VPt2Se4Te2 (C2/m, monoclinic)
functional: hybrid DFT (HSE06)
computed bandgap energy: 0.00 eV

VS2 (R-3m), +0.8% biaxial strain in the (0001) plane
functional: r2SCAN+D3(BJ)
lowest ω_opt(Γ) (< 0 if imaginary): 177.6 cm^-1